Benchmark for ThCu2Ge2 (I4/mmm)

Lattice constant c. Calculations give 10.02 Å with r2SCAN and 9.972 Å with PBEsol. In the lab it is 10.14 Å (ThCr2Si2 type).

Lattice constant a. Calculations give 4.144 Å with PBEsol and 4.185 Å with r2SCAN. In the lab it is 4.152 Å (ThCr2Si2 type).